Simulation summary

A sheet of Sn2ZrPtS4Se4 (+3% uniaxial strain in its plane, at right angles to a shortest lattice vector, other dimensions held) was studied in PET-MAD-S 1.6 (machine-learned potential), where its strain energy equals 7.547 meV atom⁻¹ and its in-plane uniaxial stress (+ tensile, − compressive) equals 1.978 N/m.

Within PET-OMat-S (machine-learned potential), WPt3 in I4/mmm (-0.75% biaxial strain in the (001) plane) is found to have a strain energy of 1.976 meV atom⁻¹ and a half-trace of the in-plane stress tensor (compression negative) of -2.820 GPa.

Within PET-MAD-S 1.6+D3(BJ) (machine-learned potential), cubic SrSnO3 in Pm-3m (+1% uniaxial strain along [001]) is found to have a strain energy of 1.203 meV atom⁻¹ and a longitudinal stress in uniaxial tension (+) or compression (−) of 2.858 GPa.

A two-dimensional crystal of H₂CdO₂ (under an in-plane biaxial strain of +1%) was studied in PBEsol, where its strain energy equals 0.586 meV atom⁻¹ and its avg. in-plane σ2D (tension > 0) equals 0.672 N/m.

Within SevenNet-0 (machine-learned potential), Pt₈GeSi₇ in Pm ((001) in-plane biaxial strain of -2.4%) is found to have a strain energy of 7.187 meV atom⁻¹ and a half-trace of the in-plane stress tensor (compression negative) of -3.112 GPa.

Within LDA, Cu₂InAlTe₄ in I-4 (ε_[110] = +2.4%, uniaxial) (remark: doubtful: it includes the strain energy of another functional's geometry) is found to have a strain energy of 5.372 meV atom⁻¹.

vacancy-ordered double perovskite Cs₂SnCl₆ ((001) in-plane biaxial strain of -1.5%) was studied in PET-MAD-S 1.6 (machine-learned potential), where its strain energy equals 0.952 meV atom⁻¹ and its half-trace of the in-plane stress tensor (compression negative) equals -0.304 GPa.

Within MEAM (force field), CoNi₃ in R-3m (ε_[0001] = -1%, uniaxial) is found to have a strain energy of 1.005 meV atom⁻¹ and a longitudinal stress in uniaxial tension (+) or compression (−) of -2.964 GPa.

Within SevenNet-l3i5 (machine-learned potential), layered perovskite Sr₂MoO₄ ((100) in-plane biaxial strain of -0.8%) is found to have a strain energy of 1.362 meV atom⁻¹ and a half-trace of the in-plane stress tensor (compression negative) of -1.798 GPa.

GeSi₂N₄ in Pm ([001], [010] shear strain component = +3.38%) was studied in PBEsol, where its strain energy equals 3.327 meV atom⁻¹ and its τ_shear equals 2.839 GPa.

CoAgAl in P3m1 ((0001) in-plane biaxial strain of +0.8%) was studied in EAM (force field), where its strain energy equals 1.363 meV atom⁻¹ and its half-trace of the in-plane stress tensor (compression negative) equals 1.800 GPa.

Within MACE-MPA-0 (machine-learned potential), Co3Ni2Si10 in R-3m (-2.4% biaxial strain in the (11-20) plane, other dimensions held) is found to have a strain energy of 22.09 meV atom⁻¹ and a half-trace of the in-plane stress tensor (compression negative) of -11.98 GPa.